Within RPBE//r2SCAN+rVV10, the etch reaction AgCl(s) + Hhfac(g) → Ag(hfac)(g) + HCl(g) of AgCl bulk phase (Fm-3m) (remark: only r2SCAN+rVV10 has a lab check's verdict) is found to have an overall reaction energy per atom removed of 1.53 eV.

One H2 molecule in Hf2Si2O5N2 in the amorphous state was studied in rev-vdW-DF2 on r2SCAN+rVV10 geometries (remark: not checked against measurements; a learned potential made the glass; in some cells what the saddle joins is unconfirmed, or the barrier is only a lower bound for its path), where its barrier to permeation (highest point of the easiest path through the glass, relative to the free gas, median over 5 cells) equals 1.08 eV and its barrier to diffusion (highest point of the easiest path through the glass, relative to the lowest site, median over 5 cells) equals 1.10 eV.

Na dissolved in Al (Fm-3m) was studied in optB86b-vdW on r2SCAN geometries (remark: the same calculation in r2SCAN missed its lab check on differences between solutes), where its equilibrium activation energy of diffusion by vacancies, from its most stable site equals 1.01 eV.

Within DD-r2SCAN, C on O's site next to interstitial H in alpha-Al2O3 (R-3c) (net spin 1 μB at charge -2 and 0 μB at charge -3) (remark: one charge is never the lowest (negative U); the pair isn't bound at some charges) is found to have a mass-weighted displacement ΔQ between the charge states (-2/-3) of 2.80 amu^½ Å and a largest displacement of an atom between the charge states (-2/-3) of 0.32 Å.

Within LAK on r2SCAN geometries, an In atom (bonded to 5 O; 2.75 Å from the defect) at interstitial H (charge -1; as a hydroxyl; nearest metals Ga at 2.3 Å, Ga at 2.4 Å, In at 2.7 Å, In at 2.8 Å and In at 3.0 Å) in amorphous indium gallium zinc oxide with an atomic ratio of In:Ga:Zn = 2:3:1 (remark: such values missed their lab check, which had only other elements; a learned potential made the glass; metals trap two of the electrons, and in HSE06 such forms are almost never as stable as charge +1; includes a lasting rearrangement of the glass) is found to have a quadrupole coupling C_Q of ¹¹⁵In of -352 MHz.

An In atom (neighbours O at 2.06, 2.12, 2.20 and 2.21 Å; H at 1.79 Å; nearest metal Zn at 3.25 Å; 1.79 Å from the defect) at an O vacancy holding one H (charge +1; as H on metal; the missing O was bonded to 4 In; nearest metals In at 2.1 Å, In at 2.2 Å, In at 2.4 Å, In at 2.8 Å and Zn at 3.7 Å) in amorphous indium zinc oxide with an atomic In:Zn ratio of 2:1 was studied in r2SCAN (remark: such values missed their lab check, which had only other elements; a learned potential made the glass; the structure isn't a minimum in HSE06), where its quadrupole coupling C_Q of ¹¹⁵In equals -236 MHz and its field-gradient asymmetry η equals 0.14.

An O atom (in C6H17HfN2O; bonded to H and Hf) of the adsorbed product of the step O-Hf(NEtMe)3* + H2O → O-Hf(NEtMe)2(OH)* + HNEtMe (earlier: Hf(NEtMe)4 binds at O-H and loses NEtMe as HNEtMe) on non-crystalline InGaZnO4 carrying 6.9 OH per nm² of surface (surface concentration Γ = 0.86 nm⁻²) was studied in HSE06 ΔSCF on r2SCAN+rVV10 geometries (remark: not checked against measurements; one small patch, and a learned potential made the glass; the surface is metastable, as it has a lower form; the product may have lower forms), where its core-level O 1s binding-energy shift (relative to O bonded to 2 H in gaseous H2O) equals -4.03 eV.

Within harmonic transition-state theory on optB88-vdW//rev-vdW-DF2, the reaction Hf(cyclo[CCHCHCHCH])(N(CH3)2)3* → Hf(N(CH3)2)3* + cyclo[CCHCHCHCH]* on Si-terminated HfSi(210) (axes b < c < a) (remark: the same calculation in rev-vdW-DF2 missed its lab check on barriers) is found to have a log10 of the backward rate constant in s⁻¹ (300 °C, per site at unit coverages) of 0.5.

Within harmonic transition-state theory on r2SCAN+rVV10//rev-vdW-DF2, *AlH(CH3)2 decomposition to *AlH(CH3) + *CH3 over the Al-terminated (110) facet of Al3Ti already covered by 15.0 F adatoms per nm² (in-plane cell area 1.4 nm²) (remark: the same calculation in rev-vdW-DF2 missed its lab check on clean surfaces' barriers; the surface itself rearranges; the layer rearranges into a lower form than its reference; the layer has a lower arrangement that the search missed; the barrier may be too high, as the path starts above the reactants' lowest state; the saddle has no imaginary mode on a rigid slab; the layer rearranges into a higher form than its reference, and a lower one may exist; may include a further rebuilding of the surface; the saddle is mainly another motion than the bond's breaking) is found to have a log10 of the backward rate constant in s⁻¹ (300 °C, per site at unit coverages) of -14.1.

Within r2SCAN+rVV10 with PBEsol's Born charges and ε∞, the 8-formula-unit BaTiO3 perovskite supercell with 2 Bi substituted for Ba and 2 Sc for Ti (single SQS supercell, relaxed to zero stress, Cm symmetry, pseudocubic lattice with a ≤ b ≤ c, monodomain at 0 K, strain clamped) (remark: this method missed its lab check; the cell is polar, so this may be a frozen ferroelectric's response) is found to have a lowest principal static permittivity of 18.3, a middle principal static permittivity of 57.0 and a highest principal static permittivity of 86.9.

Within rev-vdW-DF2//r2SCAN+rVV10, the reaction GeH3Cl(g) → GeH3* + Cl* (dissociative adsorption) at the two atoms of one dimer (bare Ge and bare Ge) on otherwise H-covered Ge(001) with a (2×1) reconstruction (A = 2.56 nm² per surface cell) (remark: not checked against measurements) is found to have an adsorption energy before reaction (negative if bound) of -0.57 eV and a reaction energy (from the separated reactants to the product) of -1.68 eV.

Within r2SCAN, AlP (F-43m) with Si on 6.25% of the Al sites (1.5×10²¹ cm⁻³) (periodic array of neutral dopants, at the undoped r2SCAN lattice, no spin-orbit coupling) (remark: the same calculation in HSE06 missed its lab check) is found to have a Fermi level above the valence band edge of 2.366 eV, an optical effective mass of the electrons of 0.492 m_e and a unscreened plasma energy of 2.06 eV.

Within r2SCAN, an isolated [100] wire in vacuum, 0.48 nm in diameter, of Al2Au (Fm-3m) (6-atom Al4Au2 repeat unit, competing spin configuration, largest moment 0.01 μB, sum of moments 0 μB) is found to have a relative energy per 6-atom cell (above its nonmagnetic state) of -0.007 eV.

A Zn atom (bonded to 4 O at 1.92 to 2.11 Å) in amorphous In-Ga-Zn oxide (In:Ga:Zn = 5:1:6) (defect-free, quenched sample 5) was studied in LAK on r2SCAN geometries (remark: such values missed their lab check; a learned potential made the glass), where its quadrupole coupling C_Q of ⁶⁷Zn equals 31.2 MHz.

Within LAK on r2SCAN geometries, a Zn atom (bonded to 4 O; 3.79 Å from the defect) at an O vacancy holding two H (charge +2; as one H on metal and a hydroxyl; the missing O was bonded to 1 In, 1 Ga and 2 Zn; nearest metals Ga at 1.9 Å, Zn at 2.0 Å, In at 2.6 Å, Ga at 3.3 Å and Zn at 3.5 Å) in amorphous indium gallium zinc oxide with an atomic ratio of In:Ga:Zn = 1:1:4 (remark: such values missed their lab check; a learned potential made the glass; the structure isn't a minimum in HSE06) is found to have a quadrupole coupling C_Q of ⁶⁷Zn of 15.2 MHz.

A surface Hf atom (bonded to 4 O, and to C of the adsorbate; 0.9 Å below the adsorbate-free surface's top heavy atom) beside intact adsorbed SiMe3(NHSiMe3) on bare monoclinic-phase HfO2 (001) substrate (surface concentration Γ = 0.95 nm⁻²) was studied in r2SCAN+rVV10 (remark: the surface is metastable, as it has a lower form; at best metastable, as a reacted form is lower; a bond of the surface opens), where its shortest bond length Hf-O equals 1.90 Å, its longest bond length Hf-O equals 2.08 Å and its bond length Hf-C (to the adsorbate) equals 2.55 Å.

Within HSE06, gold adatom on a single layer of MoSi2N4 in vacuum, with no substrate (remark: such values missed their lab check) is found to have a transition level above valence band (0/-1) of 1.49 eV, a transition level below conduction band (0/-1) of 0.79 eV and a transition level relative to the vacuum level (0/-1) of -4.30 eV.

MoO2F2 adsorbed on Mo(110) precovered with 14.3 Al per nm² (1.12 nm² cell) was studied in rev-vdW-DF2 (remark: an adsorbed state may be short-lived; it may split as it lands), where its shortest bond from adsorbate Mo to surface Al equals 2.57 Å, its shortest bond from adsorbate F to surface Al equals 1.85 Å, its shortest bond from adsorbate O to surface Al equals 1.84 Å, its longest Mo-F bond length within the adsorbate equals 2.20 Å and its longest Mo-O bond length within the adsorbate equals 2.13 Å.

Within r2SCAN, the (Ca_Ga–Si_Ga) defect complex in GaN (charge 0, C1 symmetry, local vibrational mode: the 9th highest of 9, in a phonon gap) (remark: its lab check passed, but had no case like this) is found to have a harmonic wavenumber of 396 cm-1, a harmonic wavenumber (³⁰Si in place of ²⁸Si at the defect's Si) of 390 cm-1 and a harmonic wavenumber (¹⁵N in place of ¹⁴N at an N 1.80 Å from the defect's Si) of 394 cm-1.

Within r2SCAN with semicore states, an O atom (bonded to 1 In and 2 Ga at 1.81 to 2.08 Å) in amorphous indium gallium oxide with an atomic In:Ga ratio of 1:5 (quenched sample no. 7, free of defects) (remark: such values missed their lab check; a learned potential made the glass) is found to have a quadrupole coupling C_Q of ¹⁷O of 5.69 MHz.

The point defect Ni_Y in cubic Y2O3 (Ia-3) (charge 0, spin 1/2, on the Y site with 6 O at a mean 2.28 Å, about Ci symmetry, nucleus: O with 1 Ni at 2.00 Å and 3 Y at 2.34 to 2.35 Å, 2.0 Å from the atom with the most spin, mean of 2 alike) was studied in r2SCAN on HSE06 geometries (remark: in a test radical the isotropic part was over 25% off the all-electron value), where its isotropic ¹⁷O hyperfine coupling a equals -3.02 MHz and its axial ¹⁷O hyperfine coupling b (A∥ = a + 2b) equals 5.68 MHz.

Within HSE06, a near-interfacial O_i defect in the SiO2-on-4H-SiC(11-20) structure (3.5 Å from interface 1 on the a-SiO2 side, q = +1: 1 O + 1 Si neighbours, q = -2: 2 Si neighbours) (remark: one site in one model; the defect moves or rebonds away from this site; not converged with the cell's size; this method missed its lab check) is found to have an effective correlation energy U (charge 0) of 2.71 eV.

Within r2SCAN+rVV10//rev-vdW-DF2, IrF6* → IrF5* + F* on Ir(211) already carrying 7.3 × 10¹⁴ NH/cm² (in-plane cell area 1.09 nm²) (remark: the same calculation in rev-vdW-DF2 missed its lab check on clean surfaces' barriers; the layer rearranges into a higher form than its reference, and a lower one may exist) is found to have an energy of the transition state relative to the gas-phase reactant of -3.03 eV.

F on O's site next to Ge on La's site in hexagonal La2O3 (P-3m1) (charge 0, on the O site with 4 La at 2.37 to 2.45 Å, atom: F with 3 La at 2.46 to 2.50 Å, 3 O at 2.81 to 3.09 Å and 1 Ge at 3.05 Å, part of the defect) was studied in HSE06 ΔSCF on r2SCAN geometries (remark: such values missed their lab check, which had only other elements), where its core-level F 1s binding-energy shift (relative to F on O's site at charge +1) equals -0.63 eV.

Within rev-vdW-DF2 with HSE06 band edges, Ni on Al's site in CuAu-ordered GaAlAs2 (P-4m2) (an ordered alloy, with the pure elements as reservoirs) (remark: not checked against measurements) is found to have a formation energy with Fermi level in mid gap of 1.94 eV and a most stable charge with Fermi level in mid gap of -1 e.

an O vacancy with added N near the interface of amorphous Al2O3 on monolayer MoS2 (1.5 Å into the amorphous Al2O3 from interface 1) was studied in HSE06+D3(BJ) (remark: one site in one model), where its net spin moment (charge state 0) equals 1 μB, its length of the N atom's shortest bond, to Al (charge state 0) equals 1.867 Å, its intrinsic atomic orbital (IAO) charge of the N atom (charge state 0) equals -0.77 e and its largest Hirshfeld spin of one atom, on N (charge state 0) equals 0.77 μB.

Within r2SCAN+rVV10, one Ne atom in GeS2 in the amorphous state (at one cell's bottleneck, in a ring of 9 Ge and 8 S atoms, centred 2.4 Å from the nearest atom of the undisturbed glass, closest contact Ne to S 2.84 Å) (remark: a learned potential made the glass; the top is approximate, as no saddle converged) is found to have a length of the hop over the barrier of 4.4 Å, a largest net move of an atom of the glass in the hop over the barrier of 0.3 Å, a barrier of that single hop from its shallower side (at coarser settings) of 0.11 eV and a barrier of that single hop from its deeper side (at coarser settings) of 0.34 eV.

Within HSE06, S on P's site next to interstitial H in zinc-blende InP (F-43m) (in its lowest form at each charge) (remark: the pair may not be bound; it may have changed its form) is found to have a transition level above the valence band top at -2% biaxial strain in the (001) plane in the most favourable orientation (+2/0) of 0.716 eV.

The reaction Mn(HCOO)2* → Mn vacancy + Mn(HCOO)2(g) at a top Mn atom (originally bonded to 5 Cl) on MnCl2(10-14) (1.58 nm² cell) was studied in HSE06-D3(BJ)//r2SCAN+rVV10 (remark: not checked against measurements), where its desorption energy of the etch product equals 2.98 eV.

An In atom (neighbours O at 2.09, 2.11, 2.19, 2.25, 2.26 and 2.37 Å; nearest metal Zn at 3.05 Å; 3.0 Å from the defect) at interstitial H (charge +1; as a hydroxyl; nearest metals Zn at 2.5 Å, In at 2.8 Å, In at 2.9 Å, In at 2.9 Å and In at 3.0 Å) in amorphous indium gallium zinc oxide with an atomic ratio of In:Ga:Zn = 10:1:1 was studied in r2SCAN ΔSCF (remark: not checked against measurements; a learned potential made the glass; without the cell's charged background, about 0.2 eV higher per unit of positive charge), where its core-level In 3d binding-energy shift (relative to its element's mean in the defect-free film) equals -0.04 eV.

Within r2SCAN+rVV10//rev-vdW-DF2, the reaction CuI* → Cu* + I* on Al-terminated θ-CuAl2(001) precovered with 6.8 CH3 per nm² (1.46 nm² cell) (remark: the same calculation in rev-vdW-DF2 missed its lab check on clean surfaces' barriers; the surface itself rearranges; the layer rearranges into a higher form than its reference, and a lower one may exist; an adsorbed atom has sunk below the surface; no saddle, as the path falls straight to the products; the top lies below the separated reactants or products) is found to have an energy of the proposed path's top above the separately adsorbed products of 0.52 eV.

The reaction Si-O + HCl → Si-Cl + H-O of one molecule with one Si-O bond in SiOₓ (amorphous, x = 1.5, cell formula Si44O66) (one typical site, bond length 1.63 Å, attacked Si bound to 3 O and 1 Si, leaving O bound to 2 Si with a bond angle of 146°) was studied in r2SCAN+rVV10 (remark: this method missed its lab check on reaction energies; the glass is a bond-switching model; the attacked bond doesn't fully break), where its reaction energy (from the free gas and the empty glass, negative if favourable) equals 1.08 eV.